Relaxed structures from a DFT study of these cases:
- a parallel bilayer of GaS in AbbA BccB stacking; under a vertical pressure of 1 GPa, sites lettered from the bottom, anions in capitals
- a parallel bilayer of GaS midway between AbbA BccB and AbbA CaaC stacking; under a vertical pressure of 1 GPa, sites lettered from the bottom, anions in capitals
- a parallel bilayer of GaS in AbbA AbbA stacking; under a vertical pressure of 1 GPa, sites lettered from the bottom, anions in capitals
- a parallel bilayer of GaS sliding from AbbA BccB to AbbA CaaC stacking; under a vertical pressure of 1 GPa, sites lettered from the bottom, anions in capitals
- a parallel bilayer of GaS with its upper layer shifted 1/6 of the cell's long diagonal from AbbA AbbA stacking; under a vertical pressure of 1 GPa, sites lettered from the bottom, anions in capitals
- a parallel bilayer of GaS with its upper layer shifted 5/12 of the cell's long diagonal from AbbA AbbA stacking; under a vertical pressure of 1 GPa, sites lettered from the bottom, anions in capitals

They can include metastable forms, forms that only their symmetry keeps from distorting, and reference structures, such as a clean host or a free molecule. Many lattices were held, and may come from another functional.

A free-standing sheet (4 Ga and 4 S atoms), relaxed in r2SCAN+rVV10 under a vertical pressure of 1 GPa:
8
Lattice="3.0972 -1.7882 0 3.0972 1.7882 0 0 0 27" pbc="T T F"
S 0 0 7.121
Ga 2.065 0 8.19
Ga 2.065 0 10.619
S 0 0 11.691
S 0 0 15.309
Ga 2.065 0 16.381
Ga 2.065 0 18.81
S 0 0 19.879

A free-standing sheet (4 Ga and 4 S atoms), relaxed in r2SCAN+rVV10 with the layers' lateral shift held under a vertical pressure of 1 GPa:
8
Lattice="3.0972 -1.7882 0 3.0972 1.7882 0 0 0 27" pbc="T T F"
S 0.018 0 7.251
Ga 2.082 0 8.321
Ga 2.05 0 10.749
S 6.174 0 11.82
S 1.051 0 15.18
Ga 3.11 0 16.251
Ga 3.082 0 18.679
S 1.016 0 19.749

A free-standing sheet (4 Ga and 4 S atoms), relaxed in r2SCAN+rVV10 under a vertical pressure of 1 GPa:
8
Lattice="3.0972 -1.7882 0 3.0972 1.7882 0 0 0 27" pbc="T T F"
S 0 0 7.415
Ga 2.065 0 8.484
Ga 2.065 0 10.913
S 0 0 11.983
S 2.065 0 15.017
Ga 4.13 0 16.087
Ga 4.13 0 18.516
S 2.065 0 19.585

A free-standing sheet (4 Ga and 4 S atoms), relaxed in r2SCAN+rVV10 with the layers' lateral shift held under a vertical pressure of 1 GPa:
8
Lattice="3.0972 -1.7882 0 3.0972 1.7882 0 0 0 27" pbc="T T F"
S 6.186 0 7.392
Ga 2.057 0 8.461
Ga 2.072 0 10.89
S 0.008 0 11.959
S 2.574 0 15.041
Ga 4.642 0 16.11
Ga 4.651 0 18.539
S 2.587 0 19.608

A free-standing sheet (4 Ga and 4 S atoms), relaxed in r2SCAN+rVV10 with the layers' lateral shift held under a vertical pressure of 1 GPa:
8
Lattice="3.0972 -1.7882 0 3.0972 1.7882 0 0 0 27" pbc="T T F"
S 6.193 0 7.366
Ga 2.063 0 8.435
Ga 2.068 0 10.864
S 0.001 0 11.934
S 3.098 0 15.066
Ga 5.165 0 16.136
Ga 5.16 0 18.565
S 3.095 0 19.634

A free-standing sheet (4 Ga and 4 S atoms), relaxed in rev-vdW-DF2 under a vertical pressure of 1 GPa:
8
Lattice="3.1181 -1.8002 0 3.1181 1.8002 0 0 0 27" pbc="T T F"
S 0 0 7.107
Ga 2.079 0 8.192
Ga 2.079 0 10.636
S 0 0 11.724
S 0 0 15.276
Ga 2.079 0 16.364
Ga 2.079 0 18.808
S 0 0 19.893

A free-standing sheet (4 Ga and 4 S atoms), relaxed in rev-vdW-DF2 with the layers' lateral shift held under a vertical pressure of 1 GPa:
8
Lattice="3.1181 -1.8002 0 3.1181 1.8002 0 0 0 27" pbc="T T F"
S 0.021 0 7.234
Ga 2.099 0 8.319
Ga 2.06 0 10.762
S 6.212 0 11.85
S 1.062 0 15.15
Ga 3.134 0 16.237
Ga 3.099 0 18.681
S 1.02 0 19.766

A free-standing sheet (4 Ga and 4 S atoms), relaxed in rev-vdW-DF2 under a vertical pressure of 1 GPa:
8
Lattice="3.1181 -1.8002 0 3.1181 1.8002 0 0 0 27" pbc="T T F"
S 0 0 7.402
Ga 2.079 0 8.487
Ga 2.079 0 10.93
S 0 0 12.018
S 2.079 0 14.983
Ga 4.157 0 16.069
Ga 4.157 0 18.513
S 2.079 0 19.598

A free-standing sheet (4 Ga and 4 S atoms), relaxed in rev-vdW-DF2 with the layers' lateral shift held under a vertical pressure of 1 GPa:
8
Lattice="3.1181 -1.8002 0 3.1181 1.8002 0 0 0 27" pbc="T T F"
S 6.226 0 7.373
Ga 2.068 0 8.458
Ga 2.089 0 10.902
S 0.011 0 11.989
S 2.59 0 15.011
Ga 4.673 0 16.098
Ga 4.683 0 18.541
S 2.605 0 19.627

A free-standing sheet (4 Ga and 4 S atoms), relaxed in rev-vdW-DF2 with the layers' lateral shift held under a vertical pressure of 1 GPa:
8
Lattice="3.1181 -1.8002 0 3.1181 1.8002 0 0 0 27" pbc="T T F"
S 6.234 0 7.346
Ga 2.076 0 8.431
Ga 2.082 0 10.875
S 0.002 0 11.962
S 3.12 0 15.038
Ga 5.2 0 16.125
Ga 5.194 0 18.569
S 3.116 0 19.654

A free-standing sheet (4 Ga and 4 S atoms), relaxed in optB86b-vdW under a vertical pressure of 1 GPa:
8
Lattice="3.1107 -1.796 0 3.1107 1.796 0 0 0 27" pbc="T T F"
S 0 0 7.107
Ga 2.074 0 8.195
Ga 2.074 0 10.634
S 0 0 11.726
S 0 0 15.274
Ga 2.074 0 16.366
Ga 2.074 0 18.805
S 0 0 19.893

A free-standing sheet (4 Ga and 4 S atoms), relaxed in optB86b-vdW with the layers' lateral shift held under a vertical pressure of 1 GPa:
8
Lattice="3.1107 -1.796 0 3.1107 1.796 0 0 0 27" pbc="T T F"
S 0.022 0 7.235
Ga 2.095 0 8.323
Ga 2.055 0 10.762
S 6.197 0 11.853
S 1.06 0 15.147
Ga 3.127 0 16.238
Ga 3.091 0 18.677
S 1.017 0 19.765

A free-standing sheet (4 Ga and 4 S atoms), relaxed in optB86b-vdW under a vertical pressure of 1 GPa:
8
Lattice="3.1107 -1.796 0 3.1107 1.796 0 0 0 27" pbc="T T F"
S 0 0 7.399
Ga 2.074 0 8.487
Ga 2.074 0 10.926
S 0 0 12.016
S 2.074 0 14.984
Ga 4.148 0 16.073
Ga 4.148 0 18.513
S 2.074 0 19.601

A free-standing sheet (4 Ga and 4 S atoms), relaxed in optB86b-vdW with the layers' lateral shift held under a vertical pressure of 1 GPa:
8
Lattice="3.1107 -1.796 0 3.1107 1.796 0 0 0 27" pbc="T T F"
S 6.211 0 7.371
Ga 2.064 0 8.459
Ga 2.084 0 10.899
S 0.011 0 11.988
S 2.584 0 15.012
Ga 4.661 0 16.101
Ga 4.673 0 18.541
S 2.599 0 19.629

A free-standing sheet (4 Ga and 4 S atoms), relaxed in optB86b-vdW with the layers' lateral shift held under a vertical pressure of 1 GPa:
8
Lattice="3.1107 -1.796 0 3.1107 1.796 0 0 0 27" pbc="T T F"
S 6.219 0 7.344
Ga 2.071 0 8.432
Ga 2.077 0 10.871
S 0.001 0 11.961
S 3.112 0 15.039
Ga 5.188 0 16.129
Ga 5.182 0 18.568
S 3.108 0 19.656

A free-standing sheet (4 Ga and 4 S atoms), relaxed in LDA under a vertical pressure of 1 GPa:
8
Lattice="3.059 -1.7661 0 3.059 1.7661 0 0 0 27" pbc="T T F"
S 0 0 7.189
Ga 2.039 0 8.264
Ga 2.039 0 10.665
S 0 0 11.745
S 0 0 15.255
Ga 2.039 0 16.335
Ga 2.039 0 18.736
S 0 0 19.811

A free-standing sheet (4 Ga and 4 S atoms), relaxed in LDA with the layers' lateral shift held under a vertical pressure of 1 GPa:
8
Lattice="3.059 -1.7661 0 3.059 1.7661 0 0 0 27" pbc="T T F"
S 0.016 0 7.321
Ga 2.055 0 8.397
Ga 2.025 0 10.798
S 6.1 0 11.876
S 1.036 0 15.123
Ga 3.07 0 16.202
Ga 3.045 0 18.603
S 1.005 0 19.679

A free-standing sheet (4 Ga and 4 S atoms), relaxed in LDA under a vertical pressure of 1 GPa:
8
Lattice="3.059 -1.7661 0 3.059 1.7661 0 0 0 27" pbc="T T F"
S 0 0 7.516
Ga 2.039 0 8.592
Ga 2.039 0 10.993
S 0 0 12.071
S 2.039 0 14.929
Ga 4.079 0 16.007
Ga 4.079 0 18.408
S 2.039 0 19.483

A free-standing sheet (4 Ga and 4 S atoms), relaxed in LDA with the layers' lateral shift held under a vertical pressure of 1 GPa:
8
Lattice="3.059 -1.7661 0 3.059 1.7661 0 0 0 27" pbc="T T F"
S 6.109 0 7.478
Ga 2.03 0 8.553
Ga 2.048 0 10.954
S 0.009 0 12.033
S 2.542 0 14.967
Ga 4.585 0 16.046
Ga 4.593 0 18.447
S 2.554 0 19.522

A free-standing sheet (4 Ga and 4 S atoms), relaxed in LDA with the layers' lateral shift held under a vertical pressure of 1 GPa:
8
Lattice="3.059 -1.7661 0 3.059 1.7661 0 0 0 27" pbc="T T F"
S 6.115 0 7.454
Ga 2.037 0 8.53
Ga 2.043 0 10.93
S 0.002 0 12.009
S 3.061 0 14.991
Ga 5.102 0 16.07
Ga 5.096 0 18.47
S 3.056 0 19.546

A free-standing sheet (4 Ga and 4 S atoms), relaxed in r2SCAN+rVV10 with the layers' lateral shift held under a vertical pressure of 1 GPa:
8
Lattice="3.0972 -1.7882 0 3.0972 1.7882 0 0 0 27" pbc="T T F"
S 3.096 1.769 7.323
Ga 2.063 -0.018 8.393
Ga 2.067 0.016 10.822
S 3.098 -1.767 11.892
S 3.098 0.426 15.108
Ga 5.164 0.431 16.178
Ga 5.16 0.465 18.607
S 3.096 0.466 19.677
